{"compound": "pre-reaction complex of the gas-phase ligand exchange ReF₆ + Al(C₂H₅)₃ → Re(C₂H₅)F₅ + Al(C₂H₅)₂F", "system": "2S+1 = 2", "method": "PW6B95-D3(BJ)//ωB97X-D3(BJ)", "remark": "not checked against measurements; strong spin-orbit coupling is left out", "enthalpy minus the summed enthalpies of the isolated reactants, all at 298 K [kJ mol⁻¹]": -39.7}
{"compound": "the reactant complex of the gas-phase reaction Ru(C2H5)Cp(CO)2 + Si(O)(OSiH3)2 → Ru(OSi(OSiH3)2(CH2CH3))Cp(CO)2", "system": "singlet; second reactant: a molecular model of a silanone, which is an Si=O; surface modeled: silica", "method": "PW6B95-D3(BJ)//ωB97X-D3(BJ)", "remark": "not checked against measurements", "enthalpy minus the summed enthalpies of the isolated reactants, all at 298 K [kJ mol⁻¹]": -49.0}
{"compound": "intermediate complex in the ligand exchange TaH(CH₃)₃Cl + BH₃ → TaH₂(CH₃)₃ + BH₂Cl in the gas phase", "system": "singlet state, old and new bonds both present", "method": "r2SCAN-D4//ωB97X-D3(BJ)", "remark": "not checked against measurements", "enthalpy minus the summed enthalpies of the isolated reactants, all at 298 K [kJ mol⁻¹]": -92.1}
{"compound": "the reactant complex of the gas-phase protolysis HfF4 + HN(CH3)2 → Hf(N(CH3)2)F3 + HF", "system": "singlet", "method": "ωB97M-V//ωB97X-D3(BJ)", "remark": "not checked against measurements", "enthalpy minus the summed enthalpies of the isolated reactants, all at 298 K [kJ mol⁻¹]": -118.9}
{"compound": "reactant complex of the gas-phase protolysis Ir(CH2CHCHCH2)Cp + HCOOH → Ir(CH2CHCHCH2)(HCOO) + CpH", "system": "spin multiplicity 1", "method": "r2SCAN-D4//ωB97X-D3(BJ)", "remark": "not checked against measurements", "enthalpy minus the summed enthalpies of the isolated reactants, all at 298 K [kJ mol⁻¹]": -41.2}
{"compound": "the reactant complex of the gas-phase ligand exchange ReCl5 + AlI3 → ReCl4I + AlClI2", "system": "triplet", "method": "r2SCAN-D4//ωB97X-D3(BJ)", "remark": "not checked against measurements; strong spin-orbit coupling is left out", "enthalpy minus the summed enthalpies of the isolated reactants, all at 298 K [kJ mol⁻¹]": -54.1}
{"compound": "product complex of the vapor-phase ligand redistribution Sn(CH₃)₄ + BH₃ → SnH(CH₃)₃ + BH₂CH₃", "system": "spin multiplicity 1", "method": "PW6B95-D3(BJ)//ωB97X-D3(BJ)", "remark": "not checked against measurements", "enthalpy minus the summed enthalpies of the isolated reactants, all at 298 K [kJ mol⁻¹]": -81.4}
{"compound": "reactant complex of the gas-phase reaction Ru(C2H5)Cp(CO)2 + SiCl(OSiH3)3 → Ru(C2H5)Cl(CO)2 + Si(OSiH3)3(cyclo[CHCHCHCHCH])", "system": "singlet; second reactant: a molecular model of a chloride; surface modeled: silica", "method": "ωB97M-V//ωB97X-D3(BJ)", "remark": "not checked against measurements", "enthalpy minus the summed enthalpies of the isolated reactants, all at 298 K [kJ mol⁻¹]": -24.0}